Computed values

r2SCAN meta-GGA gives VCo3 (Pm-3m) (calculated at 600 K) an ω at 50% κ_ph accumulation of 171 cm⁻¹ and an ω at 90% κ_ph accumulation of 224 cm⁻¹. r2SCAN meta-GGA gives NaSr3NbO6 (R-3c) (at 600 K) an ω at 50% κ_ph accumulation of 57 cm⁻¹ and an ω at 90% κ_ph accumulation of 187 cm⁻¹. r²SCAN+U predicts that V3Si2O8 (Pc) (calculated at 300 K) has an ω at 50% κ_ph accumulation of 88 cm⁻¹ and an ω at 90% κ_ph accumulation of 201 cm⁻¹. r²SCAN+rVV10 gives Sn2O3 (tin sesquioxide) (R-3) (calculated at 600 K) an ω at 50% κ_ph accumulation of 39 cm⁻¹ and an ω at 90% κ_ph accumulation of 103 cm⁻¹.